BaCaTi2O6 in Pmm2, +4.5% uniaxial strain along [010]; PBE; energy relative to the unstrained cell: 12.30 meV/atom; uniaxial stress, positive in tension: 7.053 GPa